DFT results

VRuCoSi3 [R3m] by HSE06 → density of states within about 0.4 eV of the Fermi level 0.391 states/eV per atom
cubic niobium-tin, Ni_Sn, 1/8 substitution by r2SCAN → lattice constant a 5.276 Å, mean distance from the doped site to its 12 nearest neighbours 2.874 Å, change in volume per atom -1.579 %
hexagonal Sn3Ti5 [P6_3/mcm, #193], Ta_Ti (15-fold site), 1/20 substitution by PBEsol → substitution energy 0.84 eV
(100) orthorhombic Ga2Co3Ge2 surface [Immm, #71], 7.8 Å thick layer by r2SCAN → density of states within about 0.2 eV of the Fermi level 0.714 states/eV per atom
monoclinic Sn7Co2La3 [P2/m, #10], Zn_Co, 1/4 substitution by optPBE-vdW → substitution energy 0.36 eV
hexagonal dicobalt phosphide by rMS-RPBEl → density of states within about 0.4 eV of the Fermi level 0.738 states/eV per atom, spin polarisation near the Fermi level -66.23 %, largest spin moment on one atom 0.884 μB
(110) tetragonal RuCrNbTa surface [P4mm, #99], 10.9 Å thick layer by PBEsol → density of states within about 0.2 eV of the Fermi level 0.999 states/eV per atom
WMoIrAg, (001) film, about 10 Å thick (on the ordered crystal's own axes), with Nb for the outermost Mo by TM → work function 3.78 eV
CdO (cadmium oxide), (10-10)-oriented slab, thickness ~13 Å, S replacing the outermost O atoms by TASK → electron affinity 5.34 eV
RhSn [P63/mmc] by MS-B86bl (remark: doubtful: it includes the strain energy of another functional's geometry) → formation energy -0.50 eV/atom
orthorhombic MoV5 [Cmmm, #65] by r²SCAN+SOC → density of states within about 0.4 eV of the Fermi level 1.325 states/eV per atom
(100) orthorhombic Mo4WNb2 surface [Fmm2, #42], 7.9 Å thick layer by HSE06 (remark: doubtful: it includes the strain energy of another functional's geometry) → surface energy 3.48 J/m2
Al2BAs3 [Imm2], neutral B interstitial, 30-atom cell, from the pure elements by r²SCAN+D3(BJ) (remark: doubtful: it includes the strain energy of another functional's geometry) → formation energy 2.23 eV
tetragonal SnCo2Fe4Si [P-4m2, #115] by OFR2 → density of states within about 0.4 eV of the Fermi level 0.664 states/eV per atom, spin polarisation near the Fermi level -11.19 %, largest spin moment on one atom 2.786 μB
Cr8Rh [I4/mmm], neutral Cr vacancy (8-fold site), 27-atom cell, Rh-rich by HSE06 (remark: doubtful: it includes the strain energy of another functional's geometry) → formation energy 2.53 eV
orthorhombic PdNa2S2 [Cmc2_1, #36], O_S (5-fold site), 1/20 substitution by r2SCAN → theoretical widest gap near the Fermi level 1.188 eV, theoretical gap between filled and empty levels 1.188 eV
hexagonal InPd2Sr [P6_3/mmc, #194] by AM05 → density of states within about 0.4 eV of the Fermi level 0.462 states/eV per atom
(010) orthorhombic GdSeO3Cl surface [Pnma, #62], 10.5 Å thick layer by PBEsol → net magnetic moment 1.17 μB/atom
ZrPd7As2 [Fmmm] by MVS → density of states within about 0.4 eV of the Fermi level 0.412 states/eV per atom
Pt4Ti, (001)-oriented slab, approximately 14 Å thick, indexed in the ordered unit cell, with Au on the outermost Pt sites by PBEsol → mean distance to the nearest neighbour 2.673 Å, height between the outermost atoms 12.67 Å, distance from a replaced site to the nearest atom of the rest of the film 2.781 Å
(001) monoclinic ZnCaP surface [C2/m, #12], 12.5 Å thick layer by PBEsol → ionization energy 3.00 eV
NiAs-type scandium monotelluride, W_Sc, 5.56% W substitution by PBEsol → density of states within about 0.4 eV of the Fermi level 0.769 states/eV per atom
monoclinic MgB7 (magnesium heptaboride) [C2/m, #12], P_B (site 1 of 5), 1/56 substitution by PBEsol → substitution energy 3.18 eV
Ti4MoWSe2Te10 [Cm] by HSE06 (remark: doubtful: it includes the strain energy of another functional's geometry) → energy of mixing from Ti2MoSeTe5 and Ti2WSeTe5 in the Cm structure -0.475 meV/atom